GGA-PBEsol predicts that Eu2PtAu [Fm-3m] has a magnetic moment of 3.5 Bohr magnetons per atom.
SCAN predicts that NbVW2 [P2/m] (+1.2% uniaxial strain along [010]) has a theoretical band gap of 0.0 eV.
GGA-PBEsol predicts that GePbC [P3m1] has an electronic density of states near the Fermi level (within about 0.2 eV) of 0.321 states/eV per atom.
GGA-PBEsol predicts that BaEuNi4P4 [C2/m] (-1.2% biaxial strain in the (100) plane) has a V/N of 16 Å^3/atom.
LDA gives alpha-germanium monosulfide an average electron effective mass of 0.25 m_0.
WC gives ZrTi3O8 [C222] an average electron effective mass of 0.66 m_0.
r²SCAN gives magnesium metastannate (MgSnO3) [R32] (at 5 GPa) a theoretical direct gap Eg,dir of 3.351 eV.
r²SCAN gives SiGe [P3m1] (remark: doubtful: it includes the strain energy of another functional's geometry) a ΔHf of 0.0 eV atom⁻¹.
SevenNet-0 (machine-learned potential) gives BaHfO2S [P4/mmm] a C44 of 45.84 GPa, a VRH Poisson's ratio of 0.282, a polycrystalline P-wave velocity of 5.799 km/s, a vt (polycrystal) of 3.196 km/s and an elastic-constant Debye temperature TD of 403.1 K.
HSE06@PBE predicts that YGe2SbTe5 [P3m1] (at 2 GPa) has a theoretical band gap of 0.6 eV.
GGA-PBE predicts that HfOHCl [Pmm2] has an electronic density of states near the Fermi level (within about 0.2 eV) of 0.579 states/eV per atom and a mean carrier speed at the Fermi energy of 2.556 10⁵ m/s.
When unstrained SiC (8H, P63mc) is measured, a = 3.079, c = 20.147 Å. When unstrained SiC (carborundum) is measured, the density is 3.17 g/cm³. GGA-PBE gives 8H-silicon carbide (+1.5% biaxial strain in the (0001) plane) a lattice parameter along the a axis of 3.147 Å, a lattice constant c of 20.22 Å, a density of 3.073 g/cm³, a ⟨dNN⟩ of 1.905 Å, a d_min(C–first shell) of 1.903 Å and a longest C bond length in the first coordination shell of 1.922 Å.
SevenNet-l3i5 (machine-learned potential) gives Pb2HfTiO6 [P4/mmm] a V/N of 14 Å^3/atom.
GGA-PBE gives copper(I) vanadate (Cu3VO4) [I-42m] (+1% uniaxial strain along [100]) a strain energy per atom of 0.061 meV per atom and a stress along the uniaxial loading direction (positive for tension) of 0.186 GPa.
GGA-PBEsol predicts that InBNP [P3m1] (-0.8% biaxial strain in the (0001) plane) has a V/N of 14 Å^3/atom.
PBE0@PBE predicts that Ge3Si3N8 [C2] has a theoretical band gap of 4.9 eV.
GGA-PBEsol predicts that In4N3Cl3 [Cm] (+0.5% biaxial strain in the (001) plane) has a longest Cl bond length in the first coordination shell of 2.810 Å and an εzz (z normal to the (001) plane) of -0.632 %.
HSE06@PBE predicts that InGa2AlO6 [Cm] (-1.6% biaxial strain in the (001) plane) has a theoretical direct gap Eg,dir of 4.233 eV.
r²SCAN gives NaLi2VO3 [P42/mnm] a magnetic moment of 0.0 Bohr magnetons per atom.
GGA-PBEsol predicts that VSiO4 [I41md] has a ΔHf of -2.6 eV atom⁻¹.
PBE+U predicts that LiNi3F7 [C2/c] has a maximum local spin moment of 1.840 Bohr magnetons.
r²SCAN predicts that Ta6HfC7 [Immm] has a ΔHf of -0.8 eV atom⁻¹.
GGA-PBEsol predicts that CaCl2-type calcium bromide has a Voigt–Reuss–Hill shear modulus of 10.38 GPa, a polycrystalline Young's modulus (Hill) of 26.76 GPa, a VRH Poisson's ratio of 0.289, a polycrystalline P-wave velocity of 3.177 km/s and a vt (polycrystal) of 1.730 km/s.
GGA-PBEsol gives Hf2ZrMoN4 [P4mm] (at 6 GPa) an electronic density of states near the Fermi level (within about 0.2 eV) of 0.440 states/eV per atom.
MACE-MPA-0+D3(BJ) (machine-learned potential) predicts that Mn5SbO12 [C2/m] (+3.6% biaxial strain in the (001) plane) has a strain energy per atom of 30.43 meV per atom and an average in-plane stress (σxx + σyy)/2 (tensile > 0) of 10.18 GPa.
LDA gives NbWTe4 [P-6m2] an electronic density of states near the Fermi level (within about 0.2 eV) of 0.579 states/eV per atom.
Measurements on Mn2SiO4 (Pnma) find a formation enthalpy of -1730.5 kJ/mol (298 K). AM05 gives Mn2SiO4 [Fd-3m] (remark: not the ground state; doubtful: it includes the strain energy of another functional's geometry) a ΔHf of -1.8 eV atom⁻¹.
GGA-PBE gives tungsten trisulfide (WS3) [P4/ncc] (remark: doubtful) a lattice constant c of 13.00 Å.
GGA-PBE gives BaSrPtO4 [I4mm] (remark: doubtful) an electronic density of states near the Fermi level (within about 0.2 eV) of 0.182 states/eV per atom.
mBJ gives jadeite (NaAlSi2O6) [C2/c] (-0.75% biaxial strain in the (001) plane) a theoretical direct gap Eg,dir of 7.854 eV.
SevenNet-0 (machine-learned potential) predicts that SrZrGaSb [Amm2] (-2% uniaxial strain along [100]) (remark: doubtful: it relaxed to a cell whose proportions differ from the given one's by over 8%) has a strain energy per atom of 1.510 meV per atom and a stress along the uniaxial loading direction (positive for tension) of -0.872 GPa.
r²SCAN predicts that HZO (HfZrO4) [R-3m] (at 1.5 GPa) (remark: without LO-TO splitting) has a highest-frequency Γ mode without LO–TO splitting of 605 cm^-1.